We ran PBEsol on the Ni<sub>Cu</sub> defect in A-site-ordered perovskite LuFe<sub>4</sub>Cu<sub>3</sub>O<sub>12</sub> (1 in every 6 substituted) and found that its DOS within ~0.4 eV of E<sub>F</sub> is 0.643 states/eV per atom, its degree of spin polarisation around E<sub>F</sub> is -37.09 %, its total spin moment m<sub>s</sub> of the cell is 11.14 μB and its largest atomic spin magnetic moment is 1.242 μB.
When the Fe<sub>Ni</sub> defect (site 2 of 3) in CaHf<sub>2</sub>Ni<sub>9</sub> in C2/m (1 in every 27 substituted) is calculated with AM05, the DOS within ~0.4 eV of E<sub>F</sub> is 0.990 states/eV per atom, the degree of spin polarisation around E<sub>F</sub> is -12.55 %, the total spin moment m<sub>s</sub> of the cell is 4.957 μB and the largest atomic spin magnetic moment is 2.724 μB.
We ran TM on In<sub>2</sub>Al<sub>2</sub>NAs<sub>3</sub> in Pmm2 and found that its DOS within ~0.4 eV of E<sub>F</sub> is 0.062 states/eV per atom.
When the H<sub>i</sub><sup>×</sup> defect in Ca<sub>2</sub>Ni<sub>4</sub>AlSi<sub>3</sub> in P-4m2 (30-atom host supercell) is calculated with PBEsol, the DOS within ~0.4 eV of E<sub>F</sub> is 0.577 states/eV per atom.
When LiBa<sub>2</sub>RuO<sub>6</sub> in Fm-3m is calculated with r2SCAN, the DOS within ~0.4 eV of E<sub>F</sub> is 0.380 states/eV per atom, the degree of spin polarisation around E<sub>F</sub> is 73.78 % and the largest atomic spin magnetic moment is 0.607 μB.
We ran vdW-DF3-opt2 on a neutral Nb vacancy (site 4 of 7) in TaNb15 in Cmmm (32-atom cell) and found that its DOS within ~0.4 eV of E<sub>F</sub> is 1.372 states/eV per atom.
When Zr<sub>3</sub>Ir in C2 is calculated with vdW-DF3-opt2, the DOS within ~0.4 eV of E<sub>F</sub> is 1.175 states/eV per atom.
When the Pd<sub>Ni</sub> defect (3-fold site) in Ti<sub>4</sub>NbNi<sub>3</sub>Ge<sub>4</sub> in Pm (1 in every 6 substituted) is calculated with r²SCAN+rVV10, the DOS within ~0.4 eV of E<sub>F</sub> is 0.654 states/eV per atom.
When MgZnGa<sub>6</sub> in P4/mmm is calculated with r2SCAN, the DOS within ~0.4 eV of E<sub>F</sub> is 0.343 states/eV per atom.
When a neutral Sc vacancy (site 4 of 5) in MgSc14Hf in P4/mmm (32-atom cell) is calculated with HSE06, the DOS within ~0.4 eV of E<sub>F</sub> is 1.207 states/eV per atom.
When the Mn<sub>Fe</sub> defect in Fe<sub>2</sub>CoPt<sub>3</sub>Ni<sub>2</sub> in Pmmm (1 in every 8 substituted) is calculated with r2SCAN, the DOS within ~0.4 eV of E<sub>F</sub> is 0.450 states/eV per atom, the degree of spin polarisation around E<sub>F</sub> is -36.54 %, the total spin moment m<sub>s</sub> of the cell is 45.09 μB and the largest atomic spin magnetic moment is 3.890 μB.
When the Sn<sub>V</sub> defect in a sheet of PtV<sub>2</sub>S<sub>6</sub> (1 in every 6 substituted) is calculated with vdW-DF2, the DOS within ~0.4 eV of E<sub>F</sub> is 0.309 states/eV per atom.
When the Fe<sub>Nb</sub> defect in TaNbMo<sub>2</sub>S<sub>8</sub> in Pmm2 (1 in every 4 substituted) is calculated with HSEsol, the DOS within ~0.4 eV of E<sub>F</sub> is 0.166 states/eV per atom.
We ran r²SCAN+SOC on the Ge<sub>Al</sub> defect in PtPdAgAl in P4mm (1 in every 8 substituted) and found that its DOS within ~0.4 eV of E<sub>F</sub> is 0.265 states/eV per atom.
When the Ag<sub>Ir</sub> defect (site 2 of 2) in MoIr<sub>2</sub> in Pnma (1 in every 16 substituted) is calculated with PBEsol, the DOS within ~0.4 eV of E<sub>F</sub> is 0.623 states/eV per atom.
We ran r2SCAN on Ge<sub>2</sub>Si<sub>3</sub>C<sub>3</sub> in Pm and found that its DOS within ~0.4 eV of E<sub>F</sub> is 0.172 states/eV per atom.
When As substituting for Au (4-fold site) in Ni3Au3Te8 in R-3m (1 in 6) is calculated with LDA, the DOS within ~0.4 eV of E<sub>F</sub> is 0.627 states/eV per atom.
We ran optB88-vdW on the Nb<sub>Pd</sub> defect in NiAs-type PdTe (1 in every 16 substituted) and found that its DOS within ~0.4 eV of E<sub>F</sub> is 0.592 states/eV per atom.
We ran r2SCAN on Ca substituting for Ba in BaGa4 in I4/mmm (1 in 5) and found that its DOS within ~0.4 eV of E<sub>F</sub> is 0.237 states/eV per atom.
When the Br<sub>Te</sub> defect (site 1 of 2) in Y<sub>8</sub>SbTe<sub>4</sub>Se<sub>3</sub> in R-3m (1 in every 8 substituted) is calculated with r2SCAN, the DOS within ~0.4 eV of E<sub>F</sub> is 0.455 states/eV per atom.
We ran r2SCAN on the v<sub>In</sub><sup>×</sup> defect in Ta<sub>2</sub>NbIn<sub>2</sub>S<sub>6</sub> in C2 (33-atom host supercell) (remark: doubtful: the cells may differ in a second way, such as a distortion that only some of them made, so their differences needn't come from the stated change) and found that its DOS within ~0.4 eV of E<sub>F</sub> is 0.337 states/eV per atom.
When SrRh<sub>6</sub>GeAs<sub>3</sub> in P-6m2 is calculated with HSE06, the DOS within ~0.4 eV of E<sub>F</sub> is 0.350 states/eV per atom.
When Pd2CuSn in P4/mmm is calculated with HISS, the DOS within ~0.4 eV of E<sub>F</sub> is 0.337 states/eV per atom.
We ran r²SCAN+D3(BJ) on BaCaZn in P4/mmm and found that its DOS within ~0.4 eV of E<sub>F</sub> is 0.842 states/eV per atom.